DFT results

According to r2SCAN, ZrTiO4 [P1] (remark: signs depend on the cell's orientation) has an electronic term of the EO tensor element r22 of -0.26 pm/V, an electronic term of the EO tensor element r23 of -0.23 pm/V, an electronic term of the EO tensor element r33 of 0.62 pm/V, an electronic term of the EO tensor element r43 of -0.23 pm/V, an electronic term of the EO tensor element r53 of -0.08 pm/V and an electronic term of the EO tensor element r32 of -0.22 pm/V. At the r2SCAN level, CaMg2MoN4 [Pmn21] (remark: signs depend on the cell's orientation) shows an electronic term of the EO tensor element r13 of -0.97 pm/V, an electronic term of the EO tensor element r51 of -0.97 pm/V, an electronic term of the EO tensor element r33 of 0.72 pm/V, an electronic term of the EO tensor element r23 of -0.63 pm/V and an electronic term of the EO tensor element r42 of -0.60 pm/V.